DFT results

- Sr2H2Te in I4/mmm: r2SCAN+rVV10 binding energy of the indirect exciton with the ions' screening 0.0571 eV, binding energy of the lowest exciton with the ions' screening 0.0571 eV, radius of the lowest exciton with the ions' screening 11.7 Å, share by which the ions weaken the binding of the lowest exciton, be it direct or indirect 60 %, phonon energy under which nine tenths of the ions' screening lies 122 meV
- monoclinic HgMg4S5 in C2/m, #12: r2SCAN+rVV10 binding energy of the indirect exciton with the ions' screening 0.0590 eV, binding energy of the lowest exciton with the ions' screening 0.0590 eV, radius of the lowest exciton with the ions' screening 9.5 Å, phonon energy under which nine tenths of the ions' screening lies 51 meV, share by which the ions weaken the binding of the lowest exciton, be it direct or indirect 64 %